Simulation summary

r2SCAN+rVV10 run on (2×1) Ge(100) with Br on every dimer atom, one each, etch step (*Ge)2(*GeBr)GeBr + F(g) → (*Ge)2GeBrF + *GeBr• (F• breaking the Ge-Ge dimer bond), 1.28 nm^2 surface supercell (remark: its electronic state is in doubt; the saddle covers only a later part of the step) finished: Ge-F separation at the saddle point (bond formed in the reaction) = 1.78 Å, Ge-Ge distance at the transition state, a bond that the reaction breaks = 2.80 Å, ν_imag of the transition state (lower bound) = 65 cm-1
r2SCAN+rVV10 run on H/Si(111) at a coverage of one H on every top-layer Si atom, etch step (*Si)GeCl3 + HF(g) + H2O(g) → *SiH + GeCl3F(g) + H2O(g) (HF breaking the last Ge-Si back bond, with H2O as the proton's relay), supercell cross-section 1.15 nm² finished: Ge-F distance at the transition state (a bond that the reaction forms) = 1.85 Å, O-H distance at the transition state (a bond that the reaction forms) = 0.99 Å, Si-H distance at the transition state (a bond that the reaction forms) = 1.85 Å, scissile F–H bond length in the transition structure = 1.66 Å, scissile O–H bond length in the transition structure = 1.35 Å, scissile Ge–Si bond length in the transition structure = 2.92 Å